DFT results

Compound; Symmetry; System; Functional; Remark; Result; experiment
AgMg2AlTe4; I-42m; -; HSE06; -; theoretical band gap 2.64 eV; -
KNa2Sb; Fm-3m; -; HSE06 with spin-orbit coupling; -; theoretical band gap 1.30 eV; band gap 1.0 eV (cubic, p-type photocathode)
CuCd3InS5; P1; (01-1) surface; r2SCAN; -; surface energy 0.37 J/m²; -
Y3IrO; Cmcm; -; r2SCAN, for the best-conducting or the mean polarisation; above a zero of ε1 at 2.11 eV that is too damped to count; energy of the lowest plasmon for the best-conducting or the mean polarisation 5.85 eV; -